Simulation summary

With DD-r2SCAN, we obtain for Ag on Si's site in β-Si3N4 (space group P63/m) (net spin 3 μB at charge 0 and 2 μB at charge -1) (remark: from an extrapolated curve; such barriers missed their lab check, and real ones can be far lower) a classical capture barrier from the configuration-coordinate curves (hole capture at charge -1) of 0.34 eV.
Calculations on K on Ga's site in wurtzite GaN (space group P63mc) (net spin 1 μB at charge +1 and 2 μB at charge 0) with DD-r2SCAN (remark: the spin is unsure; may be a broken-symmetry spin state; from an extrapolated curve; such barriers missed their lab check, and real ones can be far lower) yield a classical capture barrier from the configuration-coordinate curves (hole capture at charge 0) of 0.07 eV.
Calculations on a vacancy of O next to interstitial H in β-Ga2O3 (space group C2/m) (on the O site with 3 Ga neighbours at a mean 1.91 Å, net spin 0 μB at charge +3 and 1 μB at charge +2, in a metastable form at charge +3) with DFT (r2SCAN) (remark: it has rearranged away from the named sites; one charge is never the lowest (negative U); the pair isn't bound at some charges; one vibration describes it poorly; from an extrapolated curve; such barriers missed their lab check, and real ones can be far lower) yield a classical capture barrier from the configuration-coordinate curves (electron capture at charge +3) of 0.00 eV and a Marcus capture barrier (electron capture at charge +3) of 0.00 eV.
Calculations on a zirconium monovacancy (V_Zr) in baddeleyite (ZrO2) (net magnetization 0 μB (q = 0), 1 μB (q = -1)) with HISS (remark: a lower electronic state was found; one vibration describes it poorly; from an extrapolated curve; such barriers missed their lab check, and real ones can be far lower) yield a classical capture barrier from the configuration-coordinate curves (electron capture at charge 0) of 0.13 eV and a Marcus capture barrier (electron capture at charge 0) of 0.00 eV.
With HISS, we obtain for a hafnium monovacancy (V_Hf) in polar orthorhombic HfO2 (space group Pca2_1) (net magnetization 1 μB (q = -3), 0 μB (q = -4), metastable geometry for q = -4) (remark: one charge is never the lowest (negative U); such barriers missed their lab check, and real ones can be far lower) a classical capture barrier from the configuration-coordinate curves (electron capture at charge -3) of 1.22 eV, a Marcus capture barrier (electron capture at charge -3) of 1.05 eV and a Marcus capture barrier (hole capture at charge -4) of 0.09 eV.
Calculations on Pt on Hf's site in HfZrO4 (space group Pc) (net spin 1 μB at charge +1 and 0 μB at charge 0) with DFT (r2SCAN) (remark: the host also self-traps holes; from an extrapolated curve; such barriers missed their lab check, and real ones can be far lower) yield a classical capture barrier from the configuration-coordinate curves (hole capture at charge 0) of 0.02 eV and a Marcus capture barrier (hole capture at charge 0) of 0.03 eV.
Calculations on copper at the silicon position (Cu_Si) in quartz (SiO2) (space group P3_221) (net magnetization 2 μB (q = -1), 1 μB (q = -2)) with hybrid DFT (HSE06) (remark: from an extrapolated curve; such barriers missed their lab check, and real ones can be far lower) yield a classical capture barrier from the configuration-coordinate curves (electron capture at charge -1) of 1.44 eV.
With DD-r2SCAN, we obtain for a nickel–sulfur defect pair (Ni_i–S_Si) in Si-I (net magnetization 0 μB (q = 0), 1 μB (q = -1), metastable geometry for q = 0) (remark: it has rearranged away from the named sites; from an extrapolated curve; such barriers missed their lab check, and real ones can be far lower) a classical capture barrier from the configuration-coordinate curves (electron capture at charge 0) of 0.28 eV.
Calculations on hydrogen in an interstitial position (H_i) in 4H-SiC (space group P6_3mc) (net magnetization 0 μB (q = +1), 1 μB (q = 0)) with hybrid DFT (HSE06) (remark: one charge is never the lowest (negative U); one vibration describes it poorly; such barriers missed their lab check, and real ones can be far lower) yield a classical capture barrier from the configuration-coordinate curves (hole capture at charge 0) of 0.03 eV.
With hybrid DFT (HSE06), we obtain for iridium in an interstitial position (Ir_i) in zincblende GaAs (net magnetization 1 μB (q = +2), 2 μB (q = +1)) (remark: the spin is unsure; such barriers missed their lab check, and real ones can be far lower) a classical capture barrier from the configuration-coordinate curves (electron capture at charge +2) of 2.49 eV and a Marcus capture barrier (hole capture at charge +1) of 0.01 eV.
Calculations on interstitial Co in alpha-Al2O3 (space group R-3c) (net spin 2 μB at charge +3 and 3 μB at charge +2, in a metastable form at charge +3) with HISS (remark: a lower electronic state was found; such barriers missed their lab check, and real ones can be far lower) yield a classical capture barrier from the configuration-coordinate curves (hole capture at charge +2) of 0.00 eV and a Marcus capture barrier (hole capture at charge +2) of 0.00 eV.
Calculations on nickel at the indium position (Ni_In) in bixbyite In2O3 (In site with 6 O ligands, mean bond length 2.18 Å, net spin moment 1 μB when the charge is 0 and 2 μB when it is -1) with HISS (remark: such barriers missed their lab check, and real ones can be far lower) yield a classical capture barrier from the configuration-coordinate curves (electron capture at charge 0) of 0.07 eV and a Marcus capture barrier (electron capture at charge 0) of 0.13 eV.
With hybrid DFT (HSE06), we obtain for a germanium monovacancy (V_Ge) in zincblende SiGe (ordered-alloy cell, N↑ − N↓ equivalent to 1 μB with defect charge -1 and 2 μB with defect charge -2) (remark: the same atoms are lower as another defect; the spin is unsure; such barriers missed their lab check, and real ones can be far lower) a classical capture barrier from the configuration-coordinate curves (electron capture at charge -1) of 0.01 eV, a Marcus capture barrier (electron capture at charge -1) of 0.01 eV and a Marcus capture barrier (hole capture at charge -2) of 0.58 eV.
Calculations on a substitutional titanium atom (Ti_Ge) in diamond-cubic Ge (space group Fd-3m) (net magnetization 0 μB (q = 0), 1 μB (q = -1)) with HISS (remark: such barriers missed their lab check, and real ones can be far lower) yield a classical capture barrier from the configuration-coordinate curves (hole capture at charge -1) of 0.42 eV and a Marcus capture barrier (hole capture at charge -1) of 0.45 eV.
With HISS, we obtain for an indium monovacancy (V_In) in InGaZnO4 (space group P2/m) (cation-ordered model, 6-fold O-coordinated In site, mean neighbour distance 2.19 Å, spin moment 1 μB at charge -2 and 0 μB at charge -3) (remark: such barriers missed their lab check, and real ones can be far lower) a classical capture barrier from the configuration-coordinate curves (electron capture at charge -2) of 0.06 eV, a Marcus capture barrier (electron capture at charge -2) of 0.08 eV and a Marcus capture barrier (hole capture at charge -3) of 0.10 eV.
Calculations on germanium at the nitrogen position (Ge_N) in wurtzite AlN (net magnetization 3 μB (q = +2), 2 μB (q = +1)) with HISS (remark: such barriers missed their lab check, and real ones can be far lower) yield a classical capture barrier from the configuration-coordinate curves (hole capture at charge +1) of 0.72 eV and a Marcus capture barrier (hole capture at charge +1) of 0.58 eV.